First-principles data

Calculations on tetragonal BiOCl(001) deposited on tetragonal CuInS₂(110) with r2SCAN+rVV10 yield a work of separation of 0.288 J/m², a smallest cross-interface atomic separation of 2.95 angstrom and an interface dipole Δ of -0.350 eV. With r2SCAN+rVV10 with HSE06 band edges, we obtain for monoclinic TiS₃(101) covered by chalcopyrite CaGeN₂(100) a valence band offset (film relative to the substrate) of -1.07 eV and a conduction band offset (film relative to the substrate) of 1.85 eV. Calculations on orthorhombic Ba₂ZnAs₂(110) deposited on trigonal SnS₂(0001) with r2SCAN+rVV10 yield a work of separation of 0.650 J/m², a smallest cross-interface atomic separation of 3.06 angstrom and an interface dipole Δ of -2.97 eV. Calculations on Fm-3m BaO(100) on I-42d CuInS2(101) with r2SCAN+rVV10 with HSE06 band edges yield a valence band offset (film relative to the substrate) of 0.397 eV and a conduction band offset (film relative to the substrate) of 2.44 eV.